When a neutral Mg atom interacting with a neutral Cl atom in vacuum (lowest electronic state found, relative to the separated-atom limit) is calculated with scalar-relativistic MP2 (remark: not checked against measurements), the pair potential V(r) at r = 0.125 Å is 10369.7 eV, the pair potential V(r) at r = 0.15 Å is 7615.6 eV, the pair potential V(r) at r = 0.2 Å is 4442.4 eV, the pair potential V(r) at r = 0.25 Å is 2790.7 eV, the pair potential V(r) at r = 0.3 Å is 1872.1 eV and the pair potential V(r) at r = 0.35 Å is 1331.6 eV.
When single Ir atom on freestanding 1H-MoSe2 monolayer with two adjacent Se column vacancies (four Se atoms missing) is calculated with rev-vdW-DF2 on r²SCAN+rVV10 geometries (remark: the same calculation in r2SCAN+rVV10 missed its lab check), the E_sheet + E_free atom − E_sheet+atom at the most stable site is 6.78 eV, the saddle-point energy for passing through, measured from the free-atom limit is -6.37 eV, the energy change from an adatom on the pristine sheet to the most stable site is -3.62 eV and the transition-state energy for passing through the sheet, relative to an adatom on the pristine sheet is -3.21 eV.
We ran transition-state theory on optB88-vdW//r²SCAN+rVV10 on the reaction O-[C4H12NSi]* + Hf(NMe2)4 → O-Hf(NMe2)3* + [C4H12NSi]NMe2 (Hf(NMe2)4 = tetrakis(dimethylamido)hafnium) at a full inhibitor layer of bis(dimethylamino)dimethylsilane (bound by SiMe2(NMe2)2 + H* → SiC4H12N* + C2H7N; 1.8 per nm²) on amorphous Al2O3 with 7.2 OH/nm² (supercell area 1.11 nm², p_gas = 10 Pa) (remark: not checked against measurements; from a constrained structure, not a true saddle; one patch of a glass that a learned potential made; the slab has a lower form; with estimated vibrations) and found that its log10 of the net rate per site in s⁻¹ at 150 °C, for this reaction in the absence of competing ones is -23.9, its log10 of the net rate per site in s⁻¹ at 250 °C, for this reaction in the absence of competing ones is -20.7 and its log10 of the net rate per site in s⁻¹ at 350 °C, for this reaction in the absence of competing ones is -18.5.
We ran binary-encounter-Bethe (BEB) theory on Hartree-Fock orbitals with an ωB97M-V threshold on gaseous IF6 (name: iodine hexafluoride) (remark: not checked against measurements; its ionization threshold is unsure) and found that its Maxwellian electron-impact ionization rate coefficient at Te = 2 eV is 1.7e-17 m³/s, its Maxwellian electron-impact ionization rate coefficient at Te = 3 eV is 2.3e-16 m³/s, its Maxwellian electron-impact ionization rate coefficient at Te = 5 eV is 2.8e-15 m³/s and its Maxwellian electron-impact ionization rate coefficient at Te = 10 eV is 2.7e-14 m³/s.